Calculated properties

Compound	Symmetry	Method	Computed band gap [eV]
tetragonal CdBeSe2	I-42d, tetragonal	r2SCAN+rVV10	2.32
tetragonal Pd2Au2Al	I4/mmm, tetragonal	DFT-r2SCAN	0.00